Calculations on La on Si's site in 3C-SiC (F-43m) (charge -1, no free-carrier scattering, 1e20 defects/cm³) with HSE06 (partly with r2SCAN force constants) + T-matrix and Boltzmann transport (remark: the same calculation in r2SCAN missed its lab check on dopants that give free carriers; the defect's scattering is probably a little low; may not be converged in the phonon mesh; from a small supercell, whose images affect the defect strongly) yield a lattice thermal conductivity at 300 K with defect scattering from force-constant changes only of 224 W/mK.